- the reaction Ru(cymene)(chd)* → Ru(cyclo[C(CH(CH2)(CH3))CHCHC(CH3)CHCH])(chd)* + H* on Ru(10-15) precovered with 5.9 O per nm², 1.69 nm² cell, chd: 1,3-cyclohexadiene, cymene: p-cymene: r2SCAN+rVV10//rev-vdW-DF2 (remark: the same calculation in rev-vdW-DF2 missed its lab check on clean surfaces' barriers; the layer rearranges into a higher form than its reference, and a lower one may exist; the search may have missed a lower arrangement of the layer) ETS relative to the gas-phase reactant -3.19 eV
- the reaction CH2CN* → CHCN* + H* on Co/Si-terminated CoSi2(110): harmonic transition-state theory on optB88-vdW//rev-vdW-DF2 (remark: the same calculation in rev-vdW-DF2 missed its lab check on barriers) log10 k_fwd (s⁻¹) at 200 °C 5.4, log10 k_fwd (s⁻¹) at 300 °C 6.8, log10 k_fwd (s⁻¹) at 400 °C 7.8, log10 of the reverse rate constant in s⁻¹ at 300 °C, per site at unit coverages 8.2
- single tin adatom on bare TiN(111) ending in Ti: transition-state theory on RPBE with rev-vdW-DF2's prefactor (remark: the same calculation in r2SCAN+rVV10 missed its lab check on barriers; the program warned about an electronic state; the slab's magnetism may be an artefact; only a scale, as the barrier is under 3 kT) jump rate per path along the easiest diffusion direction at 250 °C 1.5e+11 s⁻¹, jump rate per path along the easiest diffusion direction at 400 °C 2.5e+11 s⁻¹
- TS3 for Ta–O cleavage by H3PO4 in the Ta2O5 cluster model TaO(OH)2-OTaO(OH)2 in aqueous solution, 4 further explicit waters, etchant at 1 mol/L, a path on which the metal first binds the new group; at this point: H transfer: ωB97M-V/SMD//B3LYP-D4 WBI(Ta–O_leaving) 0.63, intrinsic atomic orbital partial charge on the central tantalum atom 2.01 e, partial charge on the leaving oxygen from intrinsic atomic orbital analysis -0.84 e